Calculated properties

Crystal, Symmetry, Case, Functional, Result
monoclinic VW2CN2, Cm, under biaxial strain of -1.5% in the (010) plane, PET-MAD-S 1.6 (machine-learned potential), atomic volume 9.6 Å^3/atom
GeSi2N4, P21/m, -1% biaxial strain in the (001) plane, HSE06@PBE, theoretical band gap Eg 5.52 eV
monoclinic TiNb2TaO8, Pm, "+1.6% biaxial strain parallel to (010), zero out-of-plane strain", r²SCAN, density of states N(E) averaged over approximately EF ± 0.4 eV 0.475 states/eV per atom; strain energy 8.024 meV per atom; mean biaxial stress (tension positive) 7.211 GPa
trigonal Sn2Ge3Si7, P3m1, -, SevenNet-0 (machine-learned potential), ΔHf 0.07 eV atom⁻¹